rhombohedral SrTeO4 in R-3m, #166 / N12 (remark: doubtful: the cell is unstable against strain in DFT) / c11: 153.3 GPa / c12: 180.3 GPa / c13: 89.05 GPa / c33: 225.5 GPa / c44: 101.3 GPa
tetragonal PbLi2GeTe4 in I-42m, #121 / PET-OMat-S (machine-learned potential) / c11: 48.03 GPa / c12: 21.68 GPa / c13: 24.34 GPa / c33: 22.84 GPa / c44: 10.42 GPa